DD-r2SCAN predicts that a defect pair of manganese substituting for gallium and phosphorus substituting for nitrogen in wurtzite GaN (lowest formation energy configuration for each q) (remark: not checked against measurements) has a relaxation volume (charge 0) of 14.4 Å³, a slope of the formation energy with tensile biaxial strain in the (001) plane (charge 0) of -403 meV/% and a slope of the formation energy with tensile strain under uniaxial stress along [100] (charge 0) of -136 meV/%.
DFT-HSE06 gives interstitial H near the SiO2/GaN(1-100) interface (1.3 Å deep on the GaN side of interface 2, q = +1 bonds to 1 N, q = -1 bonds to 3 Ga) (remark: one site in one model; the H stays a proton, with its electrons on the stack's own atoms; its depth differs with its charge; this method missed its lab check) an effective correlation energy U (charge 0) of -0.17 eV.
rev-vdW-DF2 gives the band of the Si-O stretch of OH bonded to Si (mixed with the bend of OH bonded to Si; motion of the slab's own bonds; 5 modes per cell) at the reacting site before the step O-H* + SiH3(NiPr2) → O-SiH3* + HNiPr2 on α-cristobalite SiO2(101) slab bearing 4.9 single silanols (≡Si-OH) per square nanometer of surface (cell covering 1.6 square nanometres) (remark: not checked against measurements) an infrared intensity (per cell, field normal to the surface) of 320 km/mol.
DFT-r2SCAN predicts that C bound to the B vacancy in hexagonal B2 Ta1 in P6/mmm (C adjacent to 3 B) (remark: the real crystal is probably full of vacancies, unlike this ideal one) has a shortest C-B distance of 1.68 Å and a distance of C from the nearest ideal B site (a vacated one) of 0.00 Å.
DFT-r2SCAN predicts that near-interface Sn_Ga in a-SiO2/a-InGaZnO4 (model 2) (3.9 Å into the amorphous InGaZnO4 from interface 1, at a site bonded to 4 O, Fermi level at the VBM of amorphous InGaZnO4, against grey Sn and α-Ga) (remark: one site in one model; not checked against measurements) has a formation energy (charge +1) of -0.58 eV.
r2SCAN+rVV10//rev-vdW-DF2 predicts that the NiSi(010) surface step CH3CCH2(ad) → CH3CCH(ad) + H(ad) (Ni/Si-terminated, cell edges b < a < c) (remark: not checked against measurements) has a reaction energy (each species adsorbed separately) of -0.27 eV.
HSE06 on r2SCAN geometries gives an O atom (bonded to 3 In; 2.93 Å from the defect) at two interstitial H from a split H2 (charge 0; as one H on metal and a hydroxyl; the metals nearest to either H are Zn at 1.6 Å, Zn at 1.7 Å, In at 2.6 Å, Zn at 2.6 Å and In at 2.6 Å) in amorphous In-Zn oxide (In:Zn = 2:1) (remark: such values missed their lab check; a learned potential made the glass) a quadrupole coupling C_Q of ¹⁷O of -3.25 MHz.
LC-ωPBE-D3(BJ)/SMD//B3LYP-D4 with no outer waters predicts that aqueous [WOF4(H2O)] + H⁺ + e⁻ ⇌ [WF4(OH)(H2O)] (remark: the same calculation in ωB97M-V/SMD missed its lab check; the method's mean absolute error on like measurements is 0.44 V) has a standard reduction potential vs SHE of -0.40 V.
r2SCAN+rVV10 predicts that a single Ge adatom on bare InP(110) (remark: this method missed its lab check on barriers) has a hopping diffusion barrier in the easiest direction of 0.360 eV and a hopping diffusion barrier in the second easiest direction of 0.688 eV.
r2SCAN+rVV10 gives the reaction P=O + HCl → P(Cl)-OH of one molecule with one P=O bond in PSG with a 1:8 P:Si atomic ratio (modeled as Si32P4O74) (for a typical P=O bond of 1.45 Å, d(P–O) = 1.45, 1.57, 1.57, 1.58 Å at the attacked P, doubly bonded O coordinated to 1 P) (remark: not checked against measurements; the glass is a bond-switching model) an energy of the molecule beside the bond before it reacts (relative to the free gas and the empty glass) of -0.26 eV.
HISS predicts that a Si dangling bond (backed by two C and one O) near the interface of SiO2 on 3C-SiC(001) (0.8 Å into the 3C-SiC from interface 1, total charge +1, reaction: Si-H + H in a bond of the channel → bare Si + H2) (remark: one path at one site in one model; the bonds that change differ from those named; an end point may not be fully relaxed; the same calculation in HSE06 missed its lab check) has an energy of the initial state relative to the neutral dangling bond alone, H2 in the gas and a hole at the valence edge of 3C-SiC of -2.35 eV and an energy of the final state relative to the neutral dangling bond alone, H2 in the gas and a hole at the valence edge of 3C-SiC of -1.94 eV.
ωB97M-V//r2SCAN+rVV10 gives the ligand transfer O* + Hacnac → O-H* + acnac* (acnac = 4-iminopent-2-en-2-olate), which hands acnac to a top Mg atom (originally bonded to 5 O) on bare (100) facet of MgO (simulation cell with a 1.41 nm² cross-section parallel to the surface) (remark: not checked against measurements; the ligand ends on another atom) a reaction energy (from the separated reactants to the product) of -0.85 eV.
HISS gives an N dangling bond bonded to two Si, close to the interface of Si3N4 on polar GaN faces (Si3N4/GaN interface #2 (N-polar, (000-1)), 2.5 Å on the amorphous Si3N4 side) (remark: one site in one model; shallow levels aren't counted) a stable charge with the Fermi level at the VBM of GaN of 1 e and a stable charge with the Fermi level at the CBM of GaN of -1 e.
DFT-HSE06 predicts that interstitial As in Bi3SbTe6 in R-3m (an ordered alloy) has a distance from the As atom to its nearest neighbour, Te (charge +3) of 2.86 Å, a distance from the As atom to its nearest neighbour, Te (charge +1) of 2.61 Å and a distance from the As atom to its nearest neighbour, Te (charge -1) of 2.53 Å.
RPBE on r2SCAN geometries gives Cd on Al's site in Al in Fm-3m (remark: not checked against measurements) a solution energy (against bulk Cd) of 0.64 eV.
r2SCAN+rVV10//rev-vdW-DF2 predicts that the reaction Al(CH3)3Cl* → Al(CH3)3* + Cl* on Al-terminated Al3Ta(110) precovered with 8.6 C per nm² (1.4 nm² cell) (remark: the same calculation in rev-vdW-DF2 missed its lab check on clean surfaces' barriers; the layer has a lower arrangement that the search missed; the surface itself rearranges; counts from the reactant's rearranged layer; may include a further rebuilding of the surface; the clean surface's value is doubtful) has an energy of the transition state less that on the clean surface, both relative to the gas of -1.01 eV.